DFT results

We ran r2SCAN on an Al atom (bonded to 6 O at 1.82 to 2.19 Å; 3.3 Å into the amorphous Al2O3 from the electrode's outer plane) in a stack of pair of W(110) electrodes separated by amorphous Al$_{2}$O$_{3}$ (remark: one small model of the interface; the stack has a lower, rebuilt form) and found that its Bader charge on Al in the ground state is 2.59 e and its electron gain on the core-hole atom in bands within about 1 eV of the Fermi level is 0.01.
When the reaction O-H* + Mo(C6H6)2 → O-Mo(C6H6)(C6H6·H)* on β-Si$_{3}$N$_{4}$(0001) surface with OH and NH densities of 6.0 and 6.0 nm⁻², respectively (A = 1.50 nm² per cell) is calculated with HSE06-D3(BJ)//r2SCAN+rVV10 (remark: r2SCAN+rVV10 missed its lab check on barriers; a lower path may exist; a structure isn't fully relaxed; the slab has a lower form), the ΔE‡ relative to the separated reactants is 0.91 eV.
When Pca2₁ ZrO$_{2}$ with 3.12% Ca on cation sites, compensated by vacancies on 1.56% of O sites ((001) epitaxial film, 0% biaxial strain, alloy modeled by one Zr$_{31}$CaO$_{63}$ SQS) is calculated with r2SCAN (remark: not checked against measurements), the unit-cell parameter a is 5.288 Å, the b lattice parameter is 5.076 Å and the c is 5.117 Å.
We ran HSE06-D3(BJ)//r2SCAN+rVV10 on the etch step (*Si)(*SiH)2SiH + HF(g) + H2O(g) → (*SiH)2SiHF + *SiH + H2O(g) (HF breaking the Si-Si back bond, with H2O as the proton's relay) on slab of Si(110) whose top-layer atoms are each capped with one H (simulation cell of 1.25 nm²) (remark: its k-points omit Γ, so the gap may be too wide; the saddle covers only part of the step) and found that its theoretical band gap of the thin slab at the transition state, including surface states is 2.26 eV.
When an O atom (bonded to 1 In, 1 Ga and 1 Zn; 2.57 Å from the defect) at interstitial H (charge -1; as H on metal; nearest metals Zn at 1.7 Å, Zn at 1.7 Å, Ga at 2.8 Å, Ga at 3.0 Å and Ga at 3.4 Å) in non-crystalline In–Ga–Zn oxide with [In]:[Ga]:[Zn] = 1:3:2 is calculated with r2SCAN (remark: not checked against measurements; a learned potential made the glass; usually not the lowest form at this charge; without the cell's charged background, about 0.2 eV higher per unit of positive charge; with the core hole its sign may differ), the initial-state O 1s core-level shift (CLS) from the mean O binding energy in the defect-free film is -0.48 eV and the initial-state oxygen 1s core-electron binding energy minus that of the same atom without the defect is -0.32 eV.
We ran LDA on an antiparallel bilayer of BN in Ab Ba stacking (stacking sequence read from the bottom up, capital letters denote anions) (remark: not checked against measurements) and found that its valence-band maximum (VBM) vs. vacuum above the slab is -6.114 eV and its E$_{CBM}$ − E$_{vac}$ (top side) is -1.812 eV.
When the abstraction reaction MoF$_{5}$ + CH$_{3}$ → MoF$_{4}$ + CH$_{3}$F in the gas phase is calculated with PBE0-D3(BJ)//ωB97X-D3(BJ) (remark: the same calculation in ωB97M-V missed its lab check on activation energies), the Δ‡H at 298 K (triplet PES, referenced to separated reactants) is 18.3 kJ/mol.
When Si in place of Hf at the 180° domain wall on (100) in polar orthorhombic (Pca21) Hf0.5Zr0.5O2 (with the tetragonal pattern kept and the polar layers in register, cations ordered in planes that alternate along c, charge 0, defect at (0, 0, 0) of the non-polar parent's cell, one defect per 51 Å² of wall) is calculated with PBEsol on r2SCAN+rVV10 geometries (remark: not checked against measurements; the defect partly reverses its neighbours; the wall slides freely from some places; the fixed cell favours places midway through a step; the wall is held partway through a step, so it depends on the defects' spacing), the defect–wall interaction energy, with attraction counted as positive is 0.325 eV.